Relaxed structures from a DFT study of Ru at the coincidence interface of Rh(111) with N-terminated wurtzite AlN(000-1)

They can include metastable forms and reference structures, such as a clean host or a free molecule. Learned potentials proposed many of the starting structures, and made any amorphous part.

A slab (Al36N36Rh83Ru, net moment 7.4 μB), relaxed in r2SCAN with the first 30 atoms held:
156
Lattice="8.0621 4.6547 0 -8.0621 4.6547 0 0 0 36.51" pbc="T T F"
N -0.891 1.541 13.892
N -3.589 3.099 13.892
N 1.785 3.099 13.892
N -6.266 4.657 13.892
N -0.891 4.657 13.892
N 4.484 4.657 13.892
N -3.578 6.196 13.892
N 1.796 6.196 13.892
N -0.902 7.754 13.892
Al -2.676 1.566 14.522
Al 2.699 1.566 14.522
Al -0.02 3.099 14.522
Al 5.354 3.098 14.522
Al -2.675 4.632 14.522
Al 2.699 4.632 14.522
Al 0.012 6.221 14.522
Al 2.667 7.753 14.522
Al 0.012 9.287 14.522
Rh -0.451 0.773 16.915
Rh -4.474 3.101 16.915
Rh -1.79 3.099 16.866
Rh 0.9 3.101 16.915
Rh 3.584 3.099 16.866
Rh -5.821 5.422 16.915
Rh -3.138 5.429 16.915
Rh -0.447 5.422 16.915
Rh 2.237 5.428 16.915
Rh 4.928 5.422 16.915
Rh -1.787 7.756 16.915
Rh 0.897 7.754 16.866
N 0.001 3.099 6.497
N -2.686 7.754 6.497
N 2.688 7.754 6.497
N -2.686 4.651 6.665
N 2.688 4.651 6.665
N -5.374 6.202 6.665
N 0.001 6.202 6.665
N 5.376 6.202 6.665
N 0.001 9.305 6.665
Al -0.857 1.613 6.996
Al -3.658 3.099 6.996
Al 1.717 3.099 6.997
Al -6.232 4.585 6.996
Al -0.857 4.585 6.996
Al 4.518 4.585 6.996
Al -3.544 6.268 6.996
Al 1.83 6.267 6.996
Al -0.97 7.754 6.996
N -0.9 1.537 8.941
N -3.571 3.099 8.941
N 1.804 3.099 8.941
N -6.275 4.661 8.941
N -0.9 4.661 8.941
N 4.474 4.661 8.941
N -3.588 6.192 8.941
N 1.787 6.192 8.941
N -0.883 7.754 8.941
Al 0.001 3.099 9.47
Al -2.686 4.65 9.5
Al 2.689 4.65 9.5
Al -5.373 6.203 9.5
Al 0.001 6.203 9.5
Al 5.376 6.203 9.5
Al -2.687 7.754 9.47
Al 2.688 7.754 9.47
Al 0.001 9.305 9.5
N 0 3.099 11.398
N -2.685 4.649 11.414
N 2.689 4.649 11.414
N -5.373 6.203 11.414
N 0.002 6.204 11.414
N 5.377 6.204 11.414
N -2.688 7.754 11.398
N 2.687 7.754 11.398
N 0.002 9.304 11.414
Al -0.893 1.547 11.974
Al -3.586 3.099 11.974
Al 1.788 3.099 11.974
Al -6.267 4.651 11.974
Al -0.893 4.651 11.974
Al 4.482 4.651 11.974
Al -3.58 6.202 11.974
Al 1.795 6.202 11.974
Al -0.899 7.754 11.974
Rh -3.125 2.305 19.094
Rh -0.442 2.341 19.093
Rh 2.251 2.306 19.094
Rh -7.188 4.647 19.092
Rh -4.48 4.649 19.104
Rh -1.813 4.647 19.093
Rh 0.894 4.649 19.105
Rh 3.562 4.647 19.092
Rh 6.269 4.649 19.104
Rh -3.13 6.995 19.092
Rh -0.437 6.961 19.095
Rh 2.245 6.995 19.092
Rh -1.786 1.546 21.28
Rh 0.892 1.547 21.276
Rh -5.829 3.879 21.281
Rh -3.14 3.866 21.28
Rh -0.455 3.879 21.283
Rh 2.233 3.866 21.28
Rh 4.92 3.879 21.281
Rh -4.474 6.201 21.279
Rh -1.795 6.2 21.276
Rh 0.901 6.2 21.28
Rh 3.581 6.201 21.275
Rh -0.453 8.519 21.279
Rh -0.451 0.766 23.47
Rh -4.481 3.096 23.478
Rh -1.793 3.097 23.482
Rh 0.892 3.097 23.482
Rh 3.58 3.097 23.479
Rh -5.827 5.425 23.478
Rh -3.142 5.427 23.47
Rh -0.452 5.423 23.482
Rh 2.24 5.427 23.47
Rh 4.923 5.425 23.478
Rh -1.794 7.751 23.478
Rh 0.893 7.751 23.479
Rh -3.142 2.32 25.681
Rh -0.451 2.332 25.693
Rh 2.24 2.32 25.68
Rh -4.48 4.649 25.683
Rh -1.784 4.644 25.693
Rh 0.883 4.643 25.694
Rh 3.579 4.648 25.683
Rh -7.169 4.651 25.683
Rh 6.268 4.651 25.683
Rh -3.137 6.974 25.683
Rh -0.451 6.98 25.68
Rh 2.235 6.974 25.683
Rh -1.788 1.558 27.858
Rh 0.887 1.558 27.859
Rh -5.825 3.873 27.858
Rh -3.124 3.873 27.858
Ru -0.451 3.872 27.888
Rh 2.223 3.872 27.859
Rh 4.924 3.872 27.858
Rh -4.481 6.2 27.859
Rh -1.787 6.189 27.859
Rh 0.885 6.189 27.858
Rh 3.579 6.199 27.86
Rh -0.45 8.529 27.86
Rh -0.454 0.763 30.017
Rh -4.488 3.092 30.008
Rh -1.787 3.101 30.008
Rh 0.88 3.102 30.009
Rh 3.581 3.092 30.009
Rh -5.824 5.421 30.008
Rh -3.145 5.425 30.017
Rh -0.453 5.412 30.008
Rh 2.237 5.425 30.016
Rh 4.917 5.422 30.008
Rh -1.797 7.755 30.008
Rh 0.889 7.755 30.009

A slab (Al36N36Rh83Ru, net moment 5.9 μB), relaxed in r2SCAN with the first 30 atoms held:
156
Lattice="8.0621 4.6547 0 -8.0621 4.6547 0 0 0 36.51" pbc="T T F"
N -0.891 1.541 13.892
N -3.589 3.099 13.892
N 1.785 3.099 13.892
N -6.266 4.657 13.892
N -0.891 4.657 13.892
N 4.484 4.657 13.892
N -3.578 6.196 13.892
N 1.796 6.196 13.892
N -0.902 7.754 13.892
Al -2.676 1.566 14.522
Al 2.699 1.566 14.522
Al -0.02 3.099 14.522
Al 5.354 3.098 14.522
Al -2.675 4.632 14.522
Al 2.699 4.632 14.522
Al 0.012 6.221 14.522
Al 2.667 7.753 14.522
Al 0.012 9.287 14.522
Rh -0.451 0.773 16.915
Rh -4.474 3.101 16.915
Rh -1.79 3.099 16.866
Rh 0.9 3.101 16.915
Rh 3.584 3.099 16.866
Rh -5.821 5.422 16.915
Rh -3.138 5.429 16.915
Rh -0.447 5.422 16.915
Rh 2.237 5.428 16.915
Rh 4.928 5.422 16.915
Rh -1.787 7.756 16.915
Rh 0.897 7.754 16.866
N 0.001 3.099 6.497
N -2.686 7.754 6.497
N 2.688 7.754 6.497
N -2.686 4.651 6.665
N 2.689 4.651 6.666
N -5.373 6.202 6.666
N 0.001 6.202 6.665
N 5.376 6.202 6.666
N 0.001 9.305 6.666
Al -0.857 1.613 6.997
Al -3.657 3.099 6.997
Al 1.717 3.099 6.997
Al -6.232 4.585 6.997
Al -0.857 4.585 6.996
Al 4.518 4.585 6.997
Al -3.544 6.267 6.997
Al 1.83 6.267 6.996
Al -0.97 7.754 6.997
N -0.9 1.537 8.941
N -3.571 3.099 8.941
N 1.804 3.099 8.942
N -6.275 4.661 8.941
N -0.9 4.661 8.941
N 4.474 4.661 8.941
N -3.588 6.192 8.941
N 1.787 6.192 8.941
N -0.883 7.754 8.941
Al 0.001 3.099 9.47
Al -2.686 4.65 9.5
Al 2.689 4.65 9.5
Al -5.373 6.203 9.5
Al 0.001 6.203 9.5
Al 5.376 6.203 9.5
Al -2.687 7.754 9.47
Al 2.688 7.754 9.47
Al 0.001 9.305 9.5
N 0 3.099 11.398
N -2.685 4.649 11.414
N 2.689 4.649 11.414
N -5.373 6.203 11.414
N 0.002 6.204 11.414
N 5.377 6.204 11.414
N -2.688 7.754 11.398
N 2.687 7.754 11.398
N 0.002 9.304 11.414
Al -0.892 1.547 11.974
Al -3.586 3.099 11.974
Al 1.788 3.099 11.974
Al -6.267 4.651 11.974
Al -0.892 4.651 11.974
Al 4.482 4.651 11.974
Al -3.58 6.202 11.974
Al 1.795 6.202 11.974
Al -0.899 7.754 11.974
Rh -3.125 2.304 19.092
Rh -0.443 2.34 19.094
Rh 2.249 2.305 19.093
Rh -7.189 4.646 19.092
Rh -4.481 4.648 19.104
Rh -1.813 4.645 19.092
Rh 0.893 4.648 19.106
Rh 3.56 4.645 19.092
Rh 6.268 4.648 19.105
Rh -3.131 6.994 19.092
Rh -0.438 6.959 19.092
Rh 2.244 6.994 19.092
Rh -1.789 1.544 21.281
Rh 0.891 1.544 21.277
Rh -5.832 3.878 21.279
Rh -3.143 3.864 21.279
Rh -0.457 3.877 21.282
Rh 2.232 3.864 21.282
Rh 4.918 3.878 21.279
Rh -4.475 6.198 21.281
Rh -1.797 6.199 21.274
Rh 0.899 6.199 21.281
Rh 3.578 6.199 21.274
Rh -0.456 8.519 21.279
Rh -0.453 0.767 23.479
Rh -4.485 3.094 23.477
Rh -1.797 3.095 23.479
Rh 0.89 3.094 23.479
Rh 3.577 3.095 23.479
Rh -5.831 5.421 23.478
Rh -3.144 5.424 23.473
Rh -0.456 5.421 23.478
Rh 2.234 5.422 23.479
Rh 4.922 5.423 23.473
Rh -1.797 7.748 23.477
Rh 0.89 7.745 23.473
Rh -3.141 2.318 25.682
Rh -0.454 2.317 25.686
Rh 2.232 2.318 25.686
Rh -7.172 4.642 25.677
Rh -4.487 4.646 25.682
Rh -1.801 4.647 25.677
Rh 0.889 4.645 25.686
Rh 3.579 4.647 25.677
Rh 6.264 4.646 25.682
Rh -3.143 6.972 25.682
Rh -0.455 6.972 25.682
Rh 2.232 6.971 25.682
Rh -1.806 1.538 27.863
Rh 0.888 1.544 27.876
Rh -5.828 3.87 27.861
Rh -3.142 3.868 27.861
Rh -0.453 3.867 27.876
Rh 2.23 3.868 27.876
Rh 4.919 3.867 27.861
Rh -4.48 6.192 27.863
Rh -1.797 6.197 27.862
Rh 0.888 6.205 27.863
Rh 3.574 6.197 27.861
Rh -0.456 8.525 27.861
Ru 0.886 3.092 29.948
Rh -0.45 0.781 30.019
Rh -4.489 3.091 30.016
Rh -1.783 3.09 30.019
Rh 3.554 3.09 30.019
Rh -5.84 5.435 30.019
Rh -3.143 5.418 30.014
Rh -0.448 5.405 30.019
Rh 2.218 5.404 30.019
Rh 4.915 5.418 30.014
Rh -1.802 7.747 30.016
Rh 0.886 7.749 30.014

A slab (Al36N36Rh84Ru, net moment 7 μB), relaxed in r2SCAN with the first 30 atoms held:
157
Lattice="8.0621 4.6547 0 -8.0621 4.6547 0 0 0 36.51" pbc="T T F"
N -0.891 1.541 13.892
N -3.589 3.099 13.892
N 1.785 3.099 13.892
N -6.266 4.657 13.892
N -0.891 4.657 13.892
N 4.484 4.657 13.892
N -3.578 6.196 13.892
N 1.796 6.196 13.892
N -0.902 7.754 13.892
Al -2.676 1.566 14.522
Al 2.699 1.566 14.522
Al -0.02 3.099 14.522
Al 5.354 3.098 14.522
Al -2.675 4.632 14.522
Al 2.699 4.632 14.522
Al 0.012 6.221 14.522
Al 2.667 7.753 14.522
Al 0.012 9.287 14.522
Rh -0.451 0.773 16.915
Rh -4.474 3.101 16.915
Rh -1.79 3.099 16.866
Rh 0.9 3.101 16.915
Rh 3.584 3.099 16.866
Rh -5.821 5.422 16.915
Rh -3.138 5.429 16.915
Rh -0.447 5.422 16.915
Rh 2.237 5.428 16.915
Rh 4.928 5.422 16.915
Rh -1.787 7.756 16.915
Rh 0.897 7.754 16.866
Ru 3.539 3.021 5.358
N 2.767 1.684 6.405
N 5.228 3.138 6.446
N 2.796 4.542 6.446
N -0.013 0.009 6.492
N -5.355 3.093 6.492
N 0.014 3.111 6.535
N -2.682 4.667 6.535
N -0.004 6.193 6.608
N -2.669 1.577 6.717
Al -6.313 4.574 6.883
Al 1.855 6.217 6.889
Al -0.913 7.814 6.889
Al -0.813 1.565 6.957
Al -3.607 3.179 6.957
Al -0.934 4.581 6.969
Al 1.664 3.15 7.139
Al -3.474 6.116 7.139
Al 4.51 4.702 7.198
N -0.907 1.55 8.944
N -3.574 3.09 8.944
N -6.251 4.682 8.86
N -0.891 4.658 8.946
N 1.796 6.163 8.859
N -0.931 7.737 8.859
N 1.81 3.099 8.993
N 4.483 4.656 9.039
N -3.59 6.217 8.993
Al 2.685 7.753 9.406
Al 0.002 9.302 9.406
Al -2.671 1.574 9.531
Al -0.019 3.101 9.487
Al -2.674 4.634 9.487
Al 2.679 4.66 9.547
Al -5.381 6.189 9.53
Al -0.001 6.199 9.452
Al -2.674 7.75 9.547
N -2.683 1.554 11.436
N 0 3.099 11.411
N -2.686 4.649 11.411
N 2.684 4.655 11.437
N -5.376 6.198 11.428
N 0.006 6.211 11.385
N -2.681 7.752 11.437
N 2.679 7.751 11.367
N 0.004 9.296 11.367
Al -0.885 1.538 11.966
Al -3.595 3.103 11.966
Al 1.784 3.097 11.983
Al -6.275 4.641 11.964
Al -0.891 4.657 11.965
Al 4.484 4.658 11.985
Al -3.579 6.193 11.983
Al 1.79 6.212 11.975
Al -0.885 7.756 11.975
Rh -3.124 2.305 19.093
Rh -0.442 2.341 19.093
Rh 2.25 2.306 19.093
Rh -7.188 4.647 19.093
Rh -4.48 4.649 19.105
Rh -1.813 4.647 19.093
Rh 0.894 4.649 19.105
Rh 3.562 4.646 19.093
Rh 6.269 4.649 19.105
Rh -3.129 6.995 19.093
Rh -0.437 6.96 19.092
Rh 2.245 6.995 19.092
Rh -1.786 1.546 21.281
Rh 0.893 1.546 21.276
Rh -5.83 3.879 21.281
Rh -3.141 3.865 21.281
Rh -0.455 3.879 21.281
Rh 2.234 3.865 21.281
Rh 4.92 3.879 21.281
Rh -4.474 6.2 21.28
Rh -1.795 6.2 21.276
Rh 0.901 6.2 21.28
Rh 3.58 6.2 21.276
Rh -0.454 8.52 21.281
Rh -0.451 0.77 23.477
Rh -4.482 3.096 23.478
Rh -1.795 3.096 23.478
Rh 0.893 3.096 23.478
Rh 3.58 3.096 23.478
Rh -5.827 5.424 23.477
Rh -3.138 5.425 23.477
Rh -0.452 5.424 23.477
Rh 2.236 5.425 23.477
Rh 4.923 5.424 23.477
Rh -1.794 7.751 23.477
Rh 0.893 7.751 23.478
Rh -3.139 2.321 25.682
Rh -0.451 2.32 25.682
Rh 2.236 2.321 25.682
Rh -7.169 4.648 25.683
Rh -4.482 4.648 25.683
Rh -1.794 4.648 25.683
Rh 0.893 4.648 25.683
Rh 3.581 4.648 25.683
Rh 6.267 4.648 25.683
Rh -3.138 6.975 25.682
Rh -0.451 6.976 25.682
Rh 2.236 6.975 25.682
Rh -1.795 1.545 27.861
Rh 0.893 1.545 27.862
Rh -5.826 3.872 27.861
Rh -3.138 3.873 27.862
Rh -0.451 3.872 27.861
Rh 2.236 3.873 27.861
Rh 4.924 3.872 27.861
Rh -4.483 6.2 27.861
Rh -1.795 6.2 27.862
Rh 0.892 6.2 27.861
Rh 3.58 6.2 27.862
Rh -0.451 8.527 27.861
Rh -0.454 0.768 30.014
Rh -4.485 3.095 30.014
Rh -1.798 3.095 30.014
Rh 0.89 3.095 30.014
Rh 3.577 3.095 30.014
Rh -5.829 5.423 30.014
Rh -3.141 5.422 30.014
Rh -0.454 5.423 30.014
Rh 2.234 5.422 30.014
Rh 4.921 5.423 30.014
Rh -1.798 7.75 30.014
Rh 0.89 7.75 30.014
